1. Nb4CoIr3 (Pm): DFT-PBEsol volume 15.4 Å³ per atom
2. Pb4GeTe5 (R-3m): DFT-PBEsol volume 31.7 Å³ per atom